Simulation summary

formula  symmetry  functional  ΔEf [eV/atom]
hexagonal RhLaSb  P-62m  MACE-MPA-0 (machine-learned potential)  -0.97